Simulation summary

Compound  Symmetry  Method  Result
orthorhombic Y₂Ir₃Ge₅  Cmc2₁  DFT (r2SCAN)  minimum iridium–germanium bond distance d_min 2.44 Å; minimum yttrium–iridium bond distance d_min 2.81 Å; minimum yttrium–germanium bond distance d_min 2.91 Å
Y3Se2S2  C2/m  r2SCAN+rVV10  minimum yttrium–sulfur bond distance d_min 2.68 Å; minimum yttrium–selenium bond distance d_min 2.86 Å
Y4Au3Si  Pmm2  DFT (r2SCAN)  minimum gold–silicon bond distance d_min 2.79 Å; smallest gold–gold separation d_min 2.95 Å; minimum yttrium–gold bond distance d_min 2.99 Å; minimum yttrium–silicon bond distance d_min 3.00 Å
monoclinic Tl₃PmDy₂S₆  C2/m  r2SCAN+rVV10  minimum dysprosium–sulfur bond distance d_min 2.74 Å; minimum promethium–sulfur bond distance d_min 2.81 Å; minimum thallium–sulfur bond distance d_min 3.18 Å